Simulation summary

- a-Al$_2$O$_3$ (7.2 OH/nm²), reaction O-H* + MoO2Cl2 → O-MoO2Cl* + HCl at a full inhibitor layer of HCOOH (bound by HCOOH + OH* → CHO2* + H2O; 4.5 per nm²), less one molecule per cell,, 1.11 nm² of surface per supercell: r2SCAN+rVV10 (remark: an unconfirmed saddle; one patch of a glass that a learned potential made; the slab has a lower form) Bader charge on the reacting O atom in the transition state -1.44 e, Bader charge on the reacting H atom in the transition state 0.57 e, Bader charge on the reacting Mo atom in the transition state 2.60 e, Bader charge on the reacting Cl atom in the transition state -0.69 e